Computed values

crystal  space group  functional  result
FNZn₂  I4̄2d  HSE06  calculated minimum direct band gap 2.42 eV
aluminum rhodium oxide Al₃RhO₆  Pc  HSE06  calculated minimum direct band gap 3.99 eV; calculated SOC-corrected band gap 3.93 eV
ordered Al₂PI₁.₅Br₁.₅  I4̄  PBE0  calculated minimum direct band gap 3.84 eV; mass density 3.53 g cm⁻³; ΔE vs. competing phases 63 meV/atom
ordered Mg₀.₅Cd₀.₅S  Pna2₁  HSE06  calculated minimum direct band gap 3.34 eV; calculated SOC-corrected band gap 3.31 eV